When MoRh2Cu (I4/mmm) (compare: mixture) is calculated with BEEF-vdW, the E_f (BEEF-vdW) is -0.106 eV per atom, the BEEF-vdW ensemble spread in E_form is 0.031 eV per atom, the ensemble error estimate for the energy with respect to the mixture of competing phases is 12 meV/atom and the fraction of the ensemble in which it is lower in energy than the mixture of competing phases is 0.00 %.
We ran BEEF-vdW on MoO (I4132) (compare: mixture) and found that its E_f (BEEF-vdW) is -1.344 eV per atom, its BEEF-vdW ensemble spread in E_form is 0.197 eV per atom, its ensemble error estimate for the energy with respect to the mixture of competing phases is 46 meV/atom and its fraction of the ensemble in which it is lower in energy than the mixture of competing phases is 7 %.